r2SCAN run on Y2PSe [R-3m] finished: intrinsic resistivity at 300 K = 18.0 μΩ-cm
r²SCAN + spin-orbit coupling run on ZnIn3AsTe4 [P1], holes (remark: The undoped crystal's own electrons and holes change the coefficient by 10 μV/K or more up to 10¹⁸ per cm³ at 900 K, and the second set's often at heavier doping and lower temperature too. Those values hang on the gap, and on giving electrons and holes the same relaxation time. r2SCAN usually makes a gap too narrow. HSE06 gives these bands a gap of 1.20 eV) finished: S (600 K, doping 1e+18 cm⁻³) = 554 uV/K, S (600 K, doping 1e+19 cm⁻³) = 358 uV/K, S (600 K, doping 1e+20 cm⁻³) = 177 uV/K, S (600 K, doping 1e+21 cm⁻³) = 58 uV/K